Calculated properties

Calculations on the reaction O-H* + Mo(NMe2)4 → O-Mo(NMe2)3* + HNMe2 (Mo(NMe2)4 = tetrakis(dimethylamido)molybdenum) at a full inhibitor layer of (dimethylamino)trimethylsilane (bound by SiMe3(NMe2) + H* → SiC3H9* + C2H7N; 2.8 per nm²) on amorphous SiO2 with 4.1 OH per nm² (1.45 nm² cell, gas at 10 Pa) with transition-state theory on optB88-vdW//r2SCAN+rVV10 (remark: not checked against measurements; from a constrained structure, not a true saddle; one patch of a glass that a learned potential made; the slab has a lower form; with estimated vibrations) yield an activation energy of the reaction from the adsorbed state, from the local Arrhenius slope at 250 °C of 2.58 eV, a log k (base 10, k in s⁻¹) for the surface reaction from the adsorbed state at 250 °C of -15.0, a log10(k_−1/s⁻¹) for the reverse step at 250 °C of 5.4 and a lg of the reactive collision probability at the surface at 250 °C of -27.2.
Calculations on the reaction N-H* + TaCl5 → N-TaCl4* + HCl on a-Si₃N₄ slab terminated by NH₂ (4.3 nm⁻²) and NH (4.3 nm⁻²) (at a gas pressure of 10 Pa, in a 1.16 nm² simulation cell) with transition-state theory on rev-vdW-DF2//r2SCAN+rVV10 (remark: this method missed its lab check on sticking probabilities; includes a surface proton's move; its edge-sharing tetrahedra may be unusually reactive; one patch of a glass that a learned potential made; the slab has a lower form) yield an activation energy of the reaction from the adsorbed state, from the local Arrhenius slope at 250 °C of 0.83 eV and a log k (base 10, k in s⁻¹) for the surface reaction from the adsorbed state at 250 °C of 4.8.
Calculations on the reaction MoO2Cl2 → MoO2Cl* + Cl* at a full inhibitor layer of pyridine (bound by pyridine → C5H4N* + ½ H2; 4.5 per nm²) on clean (100) surface of TiN (at a gas pressure of 10 Pa, in a 1.78 nm² simulation cell) with transition-state theory on optB88-vdW//r2SCAN+rVV10 (remark: not checked against measurements; from a constrained structure, not a true saddle; the adsorbed precursor is ionized, so this holds only at about one per cell; the top may be a constrained point on the way into the layer; with estimated vibrations) yield an activation energy of the reaction from the adsorbed state, from the local Arrhenius slope at 400 °C of 0.80 eV, a log k (base 10, k in s⁻¹) for the surface reaction from the adsorbed state at 400 °C of 6.0 and a log10 of the site-normalized forward reaction rate in s⁻¹ at 400 °C, treating the reaction as irreversible of 1.2.
With transition-state theory on rev-vdW-DF2//r2SCAN+rVV10, we obtain for the reaction MoCl5 → MoCl4* + Cl* at a full inhibitor layer of methanesulfonic acid (bound by MeSO3H → CH3SO3* + ½ H2; 6.1 per nm²), less one molecule per cell, on clean W(110) (at a gas pressure of 10 Pa, in a 1.48 nm² simulation cell) (remark: not checked against measurements; from a constrained structure, not a true saddle; the inhibitors move aside, over an unknown barrier; with estimated vibrations) an activation energy of the reaction from the adsorbed state, from the local Arrhenius slope at 400 °C of 2.46 eV, a log k (base 10, k in s⁻¹) for the surface reaction from the adsorbed state at 400 °C of -5.2, a log10(k_−1/s⁻¹) for the reverse step at 400 °C of -3.0 and a log10 of the site-normalized forward reaction rate in s⁻¹ at 400 °C, treating the reaction as irreversible of -6.4.
With transition-state theory on rev-vdW-DF2//r2SCAN+rVV10, we obtain for the reaction O-H* + MoCl5 → O-MoCl4* + HCl at a full inhibitor layer of acetic acid (bound by AcOH + OH* → C2H3O2* + H2O; 5.4 per nm²), less one molecule per cell, on amorphous Al2O3 with 7.2 OH per nm² (1.11 nm² cell, gas at 10 Pa) (remark: not checked against measurements; a surface atom is drawn up, over an unknown barrier; from a constrained structure, not a true saddle; one patch of a glass that a learned potential made; the reference layer relaxed to a lower form; the slab has a lower form; the top may be a constrained point on the way into the layer; with estimated vibrations) an activation energy of the reaction from the adsorbed state, from the local Arrhenius slope at 400 °C of 2.49 eV, a log k (base 10, k in s⁻¹) for the surface reaction from the adsorbed state at 400 °C of -5.5, a log10(k_−1/s⁻¹) for the reverse step at 400 °C of -0.1 and a lg of the reactive collision probability at the surface at 400 °C of -18.0.
With transition-state theory on optB88-vdW//r2SCAN+rVV10, we obtain for the reaction Ru(chd)(CO)3 → C9H7O3Ru* + H* (by C-H scission; Ru(chd)(CO)3 = tricarbonyl(1,3-cyclohexadiene)ruthenium) at a full inhibitor layer of acetylacetone (enol) (bound by Hacac → C5H7O2* + ½ H2; 2.5 per nm²), less one molecule per cell, on bare Ru(0001) (1.57 nm² cell, gas at 10 Pa) (remark: not checked against measurements; with estimated vibrations) an activation energy of the reaction from the adsorbed state, from the local Arrhenius slope at 250 °C of 1.13 eV, a log k (base 10, k in s⁻¹) for the surface reaction from the adsorbed state at 250 °C of 2.2, a log10(k_−1/s⁻¹) for the reverse step at 250 °C of 5.1 and a lg of the reactive collision probability at the surface at 250 °C of 0.0.
With transition-state theory on optB88-vdW//r2SCAN+rVV10, we obtain for the reaction [C6H5N]H* + RuO4 → [C6H5N]ORuO2(OH)* at a full inhibitor layer of aniline (bound by aniline → C6H6N* + ½ H2; 5.4 per nm²) on clean Cu(111) (at a gas pressure of 10 Pa, in a 1.48 nm² simulation cell) (remark: not checked against measurements; with estimated vibrations) an activation energy of the reaction from the adsorbed state, from the local Arrhenius slope at 250 °C of 0.61 eV, a log k (base 10, k in s⁻¹) for the surface reaction from the adsorbed state at 250 °C of 5.7, a log10(k_−1/s⁻¹) for the reverse step at 250 °C of 0.0 and a lg of the reactive collision probability at the surface at 250 °C of -4.8.
Calculations on the reaction O-H* + Hf(NEtMe)4 → O-Hf(NEtMe)3* + HNEtMe (Hf(NEtMe)4 = tetrakis(ethylmethylamido)hafnium) at a full inhibitor layer of bis(dimethylamino)dimethylsilane (bound by SiMe2(NMe2)2 + H* → SiC4H12N* + C2H7N; 1.7 per nm²), less one molecule per cell, on amorphous HfO2 with 6.7 OH per nm² (1.19 nm² cell, gas at 10 Pa) with transition-state theory on optB88-vdW//r2SCAN+rVV10 (remark: not checked against measurements; crowded by its periodic images; one patch of a glass that a learned potential made; other bonds change too; with estimated vibrations) yield an activation energy of the reaction from the adsorbed state, from the local Arrhenius slope at 250 °C of 0.08 eV and a log k (base 10, k in s⁻¹) for the surface reaction from the adsorbed state at 250 °C of 8.6.
Calculations on the reaction C5H7O2* + H2O → Hacac + OH* at a full inhibitor layer of acetylacetone (enol) (bound by Hacac + OH* → C5H7O2* + H2O; 3.1 per nm²) on amorphous Ta₂O₅ surface with an OH density of 4.7 nm⁻² (at a gas pressure of 10 Pa, in a 1.27 nm² simulation cell) with transition-state theory on r2SCAN+rVV10 (remark: this method missed its lab check on layers' densities and losses; one patch of a glass that a learned potential made; the slab has a lower form; the top comes before the co-reactant splits; with estimated vibrations) yield an activation energy of the reaction from the adsorbed state, from the local Arrhenius slope at 250 °C of 0.43 eV, a log10 of the first-order pre-exponential factor for reaction of the adsorbed species in s⁻¹ at 250 °C of 12.0, a log k (base 10, k in s⁻¹) for the surface reaction from the adsorbed state at 250 °C of 7.9, a log10(k_−1/s⁻¹) for the reverse step at 250 °C of 9.5 and a lg of the reactive collision probability at the surface at 250 °C of -6.5.